r²SCAN gives rhombohedral Ni8 Pd1 Sc3 [#160] a site-resolved magnetic moment (Pd) of 0.04 μ_B. r2SCAN+U+rVV10 predicts that monoclinic Br6 K1 Sr1 Ti1 [#9] has a site-resolved magnetic moment (Ti) of 0.88 μ_B. r²SCAN predicts that tetragonal Am2 O5 S2 Ti2 [#139] has a site-resolved magnetic moment (Am) of 5.56 μ_B and a site-resolved magnetic moment (S) of -0.09 μ_B. r2SCAN+U+rVV10 predicts that KPbTiCl6 [Cc] has a site-resolved magnetic moment (Ti) of 0.82 μ_B.